| crystal | symmetry | system | functional | remark | result |
|---|---|---|---|---|---|
| cubic perovskite SnHfO3 | - | - | PBE | - | average volume per atom 14.0 Å^3/atom |
| Cu2ZnGeTe4 | I-42m | +1.5% uniaxial strain along [001] | r2SCAN | without LO-TO splitting | highest phonon wavenumber at q = 0 (without LO–TO splitting) 222 cm⁻¹ |